Computed values

HSE06 hybrid DFT gives F on O's site next to W on Hf's site in HfZrO4 (Pc) (polar orthorhombic phase, Hf and Zr in alternate (001) planes, charge -1, spin 1, on the O site with 2 Hf and 1 Zr at a mean 2.11 Å, about C1 symmetry, nucleus: Hf with 7 O at 2.06 to 2.21 Å, 3.18 Å from the atom with the most spin) (remark: hardly checked against measurements for such a metal; the isotropic part lacks core polarization) an isotropic ¹⁷⁷Hf hyperfine coupling a of 1.91 MHz and an axial ¹⁷⁷Hf hyperfine coupling b (A∥ = a + 2b) of 0.53 MHz.

r2SCAN+rVV10 predicts that planar-constrained hexagonal h-AlN with 16.7% of the cations replaced by In and 16.7% by Y (zero stress, one Al₃₂In₈Y₈N₄₈ special quasirandom structure (SQS)) has a volume per cation site of 23.51 Å³ and a c/a ratio of 1.297.

r2SCAN meta-GGA gives Os solute in hexagonal tantalum(III) nitride (P6̄m2) (element-rich limits at μ_i = μ_i(pure element) or where a vacancy formation energy reaches zero, other compounds neglected) (remark: this method missed its lab check; may not be converged with the cell's size; this route is in doubt) an equilibrium activation energy of diffusion by N vacancies, from its most stable site (Ta-rich) of 8.70 eV and an equilibrium activation energy of diffusion by N vacancies, from its most stable site (N-rich) of 16.66 eV.

DD-r2SCAN predicts that Sc on Hf's site next to Ta on Hf's site in HfO2 (Pca21) (in its lowest form at each charge) (remark: the supercell may bias an open shell's anisotropy; not checked against measurements) has a lowest principal value of the elastic dipole (positive if it expands the crystal) (charge -1, Fermi level at the valence band top) of -3.4 eV, a middle principal value of the elastic dipole (positive if it expands the crystal) (charge -1, Fermi level at the valence band top) of 0.8 eV and a highest principal value of the elastic dipole (positive if it expands the crystal) (charge -1, Fermi level at the valence band top) of 2.6 eV.